HSEsol gives CsRbIn2Br4 (#1) a computed band gap of 2.77 eV.
GAM gives Hf2Mn3Ru (R-3m) a computed band gap of 0.00 eV.
DFT-HSE06 gives tetragonal CaTiO3 (#140) (-2.25% uniaxial strain along [001]) a computed band gap of 3.81 eV. As measured, unstrained CaTiO3 (orthorhombic, Pnma) has a band gap of 3.6 eV.
DFT-HSE06 gives LaScP2 (#166) a computed band gap of 0.00 eV.
DFT-PBEsol gives ScTa6Nb2 (P-3m1) (+2% uniaxial strain along [11-20]) a computed band gap of 0.00 eV.
DFT-HSE06 predicts that ZnInPO (Pmc21) (remark: doubtful) has a computed band gap of 0.44 eV.
evGW@r2SCAN gives C4H4Cl2 (#2) (at 4.5 GPa) a computed band gap of 4.88 eV.
DFT-HSE06 predicts that GdAgSe2 (#109) (at 6 GPa) has a computed band gap of 0.90 eV.
MS1 predicts that La2Pd4Si4ON (#123) has a computed band gap of 0.00 eV.
DFT-PBEsol gives TiCo2Si6 (#164) a computed band gap of 0.00 eV.
HISS gives Nb3Ti2Mo2 (R-3m) (on the lattice of Nb3W2Mo2) a computed band gap of 0.00 eV.
PBEsol+DMFT predicts that Co2Ir (#140) has a computed band gap of 0.00 eV.
DFT-HSE06 gives Cd3Zn8 (#12) (on the lattice of Au3Zn8) a computed band gap of 0.00 eV.
DFT-PBEsol gives Ga2In3N5 (#12) a computed band gap of 0.29 eV.
DFT-HSE06 gives Ru2CoPt4Cu (#123) a computed band gap of 0.00 eV.
DFT-HSE06 gives Ba6MoWO12 (#148) (-1% biaxial strain in the (10-10) plane) a computed band gap of 4.00 eV.
DFT-PBEsol predicts that NbTaW4CN5 (#6) has a computed band gap of 0.00 eV.
DFT-HSE06 gives BaScGeF (#129) (on the lattice of BaAlGeF) (remark: doubtful) a computed band gap of 0.26 eV.
MVS predicts that V7Ir (#139) has a computed band gap of 0.00 eV.
LAK predicts that SrZrP2O8 (#164) has a computed band gap of 4.30 eV.
DFT-HSE06 predicts that La2YBiO4Te2 (#38) (-3% uniaxial strain along [010]) has a computed band gap of 1.70 eV.
mTASK predicts that CsScS2 (#194) has a computed band gap of 3.22 eV.
PBEsol+DMFT predicts that Ru11Si5 (Pm-3m) (on the lattice of Fe11Si5) has a computed band gap of 0.00 eV.
rVV10 predicts that CH7F5N6O2S (#2) (at 3 GPa) has a computed band gap of 2.39 eV.